Relaxed structures from a DFT study of Sb on Cd's site in CdTe (F-43m)

They can include metastable forms and reference structures, such as a clean host or a free molecule. Learned potentials proposed many of the starting structures, and made any amorphous part.

A periodic cell (Cd107SbTe108, charge +1), relaxed in HSE06:
216
Lattice="0 0 19.6721 0 19.6724 0 -19.6724 0 0" pbc="T T T"
Cd -13.111 0.023 0.004
Cd -6.541 0.01 0.001
Cd -0.006 0.006 0.005
Cd -16.397 3.276 0.003
Cd -9.827 3.276 0.003
Cd -3.275 3.275 0.003
Cd -13.112 6.531 0.003
Cd -6.543 6.543 0.005
Cd -0.01 6.541 0.001
Cd -9.783 9.783 0.038
Cd -3.276 9.827 0.003
Sb -13.106 13.106 0.009
Cd -6.531 13.112 0.003
Cd -0.023 13.111 0.004
Cd -3.276 16.397 0.003
Cd -16.443 16.443 0.053
Te -18.033 1.638 1.642
Te -11.47 1.643 1.645
Te -4.911 1.641 1.647
Te -14.753 4.91 1.645
Te -8.192 4.914 1.643
Te -1.641 4.911 1.647
Te -11.474 8.182 1.641
Te -4.914 8.192 1.643
Te -8.182 11.474 1.641
Te -1.643 11.47 1.645
Te -18.048 14.75 1.645
Te -4.91 14.753 1.645
Te -14.75 18.048 1.645
Te -1.638 18.033 1.642
Te -18.046 8.177 1.654
Te -14.843 11.395 1.719
Te -11.395 14.843 1.719
Te -8.177 18.046 1.654
Cd -16.403 0.012 3.293
Cd -9.83 0.012 3.285
Cd -3.275 0.001 3.286
Cd -13.112 3.276 3.288
Cd -6.552 3.278 3.285
Cd -0.001 3.275 3.285
Cd -16.394 6.541 3.286
Cd -9.825 6.544 3.29
Cd -3.278 6.552 3.285
Cd -13.077 9.783 3.332
Cd -6.544 9.825 3.29
Cd -0.012 9.83 3.285
Cd -9.783 13.077 3.332
Cd -3.276 13.112 3.288
Cd -16.451 13.155 3.343
Cd -6.541 16.394 3.286
Cd -0.013 16.403 3.293
Cd -13.155 16.451 3.343
Te -14.751 1.638 4.925
Te -8.19 1.64 4.925
Te -1.636 1.636 4.924
Te -18.033 4.912 4.925
Te -11.472 4.914 4.923
Te -4.915 4.915 4.923
Te -14.761 8.181 4.934
Te -8.194 8.194 4.921
Te -1.64 8.19 4.925
Te -18.046 11.461 4.938
Te -11.474 11.474 4.932
Te -4.914 11.472 4.923
Te -14.752 14.752 4.938
Te -8.18 14.761 4.934
Te -1.638 14.751 4.925
Te -18.031 18.031 4.923
Te -11.461 18.046 4.938
Te -4.912 18.033 4.925
Cd -13.114 0.01 6.574
Cd -6.552 0 6.563
Cd 0 0 6.565
Cd -16.394 3.275 6.565
Cd -9.83 3.278 6.563
Cd -3.276 3.276 6.563
Cd -13.11 6.543 6.572
Cd -6.552 6.552 6.563
Cd 0 6.552 6.563
Cd -16.394 9.829 6.574
Cd -9.825 9.825 6.571
Cd -3.278 9.83 6.563
Cd -13.111 13.111 6.584
Cd -6.543 13.11 6.572
Cd -0.01 13.114 6.574
Cd -16.402 16.402 6.575
Cd -9.829 16.394 6.574
Cd -3.275 16.394 6.565
Te -18.031 1.636 8.202
Te -11.468 1.641 8.204
Te -4.914 1.637 8.201
Te -14.754 4.911 8.204
Te -8.192 4.915 8.2
Te -1.637 4.914 8.201
Te -18.033 8.19 8.203
Te -11.472 8.192 8.2
Te -4.915 8.191 8.2
Te -14.753 11.47 8.205
Te -8.192 11.472 8.2
Te -1.641 11.468 8.204
Te -18.033 14.751 8.202
Te -11.47 14.753 8.205
Te -4.911 14.754 8.204
Te -14.751 18.033 8.202
Te -8.19 18.033 8.203
Te -1.636 18.031 8.202
Cd -16.394 0 9.84
Cd -9.829 0.001 9.839
Cd -3.275 -0.001 9.84
Cd -13.112 3.275 9.84
Cd -6.552 3.276 9.839
Cd 0.001 3.275 9.84
Cd -16.394 6.55 9.84
Cd -9.83 6.552 9.837
Cd -3.276 6.552 9.839
Cd -13.112 9.827 9.838
Cd -6.552 9.83 9.837
Cd -0.001 9.829 9.839
Cd -16.397 13.112 9.839
Cd -9.827 13.112 9.838
Cd -3.275 13.112 9.84
Cd -13.112 16.397 9.838
Cd -6.55 16.394 9.84
Cd 0 16.394 9.84
Te -14.753 1.638 11.477
Te -8.191 1.636 11.478
Te -1.636 1.636 11.479
Te -18.031 4.913 11.479
Te -11.468 4.911 11.474
Te -4.914 4.914 11.478
Te -14.751 8.19 11.476
Te -8.19 8.19 11.475
Te -1.636 8.191 11.478
Te -18.033 11.473 11.476
Te -11.47 11.47 11.472
Te -4.911 11.468 11.474
Te -14.753 14.753 11.473
Te -8.19 14.751 11.476
Te -1.638 14.753 11.477
Te -18.031 18.031 11.478
Te -11.473 18.033 11.476
Te -4.913 18.031 11.479
Cd -13.11 0.006 13.109
Cd -6.55 0 13.115
Cd 0.001 -0.001 13.116
Cd -16.394 3.275 13.115
Cd -9.829 3.276 13.114
Cd -3.275 3.275 13.116
Cd -13.114 6.541 13.105
Cd -6.552 6.552 13.115
Cd 0 6.55 13.115
Cd -16.403 9.821 13.102
Cd -9.83 9.83 13.103
Cd -3.276 9.829 13.113
Cd -13.111 13.111 13.092
Cd -6.541 13.114 13.105
Cd -0.006 13.11 13.109
Cd -16.392 16.392 13.106
Cd -9.822 16.403 13.102
Cd -3.275 16.394 13.115
Te -11.461 8.177 14.741
Te -14.75 11.47 14.739
Te -8.177 11.461 14.741
Te -18.038 14.758 14.749
Te -11.47 14.75 14.739
Te -14.759 18.038 14.749
Te -18.031 1.636 14.756
Te -11.473 1.638 14.754
Te -4.913 1.636 14.756
Te -14.751 4.913 14.754
Te -8.19 4.912 14.754
Te -1.636 4.913 14.756
Te -18.031 8.192 14.756
Te -4.912 8.19 14.754
Te -1.638 11.473 14.754
Te -4.913 14.751 14.754
Te -8.192 18.031 14.756
Te -1.636 18.031 14.756
Cd -13.155 9.772 16.336
Cd -16.443 13.062 16.344
Cd -9.772 13.155 16.336
Cd -13.062 16.443 16.344
Cd -16.392 0.009 16.395
Cd -9.822 0.013 16.385
Cd -3.275 0 16.393
Cd -13.112 3.276 16.39
Cd -6.55 3.275 16.393
Cd 0 3.275 16.393
Cd -16.402 6.54 16.385
Cd -9.829 6.541 16.394
Cd -3.275 6.55 16.393
Cd -6.541 9.829 16.394
Cd -0.013 9.821 16.385
Cd -3.276 13.112 16.39
Cd -6.54 16.402 16.385
Cd -0.009 16.392 16.395
Te -11.396 11.396 17.944
Te -14.753 1.642 18.034
Te -8.19 1.639 18.036
Te -1.638 1.638 18.034
Te -18.033 4.913 18.036
Te -11.47 4.91 18.034
Te -4.911 4.911 18.033
Te -14.752 8.177 18.035
Te -8.181 8.181 18.026
Te -1.639 8.19 18.036
Te -18.048 11.47 18.037
Te -4.91 11.47 18.034
Te -14.816 14.816 17.971
Te -8.177 14.752 18.035
Te -1.642 14.753 18.034
Te -18.038 18.038 18.029
Te -11.47 18.048 18.037
Te -4.913 18.033 18.036
Cd -16.452 9.772 19.632
Cd -9.772 16.451 19.632
